Computed values

[r2SCAN meta-GGA] Nb2VPt [P42/mmc], no spin: electronic density of states near the Fermi level (within about 0.4 eV) = 1.109 states/eV per atom
[HISS] Pd3Ni2AgIn2 [R3m]: electronic density of states near the Fermi level (within about 0.2 eV) = 0.359 states/eV per atom